When monoclinic Dy2Mo3Si4 [P21/c, No. 14] is calculated with DFT-r2SCAN, the atomic volume is 16.7 A^3/atom.
We ran r²SCAN+rVV10 on K3OAt [Pm-3m] and found that its electron effective mass mn* (density of states) is 0.29 mₑ, its effective density of states for electrons at room temperature is 3.9e+18 cm⁻³, its splitting between the lowest and second-lowest conduction bands is 1.09 eV, its effective mass of holes is 2.1 mₑ, its DOS effective mass m*_DOS (holes) is 5.3 mₑ and its valence band effective density of states Nv at room temperature is 3.1e+20 cm⁻³.
When rhombohedral CsCa3Cu4Cl12 [R32, No. 155] is calculated with r²SCAN+U+rVV10, the ρλ product along the least favorable axis is 675 ×10⁻¹⁶ Ω m² and the current spin polarisation P is -100 %.
When monoclinic Mg4Zn3Sb2O12 [C2/c, No. 15] is calculated with DFT-r2SCAN, the modulus of rigidity (G) is 73.2 GPa, the Young's modulus E is 188 GPa, the Poisson's ratio is 0.28, the D_calc is 5.16 g/cm³, the inverse volume compressibility is 145 GPa and the universal anisotropic index is 0.54.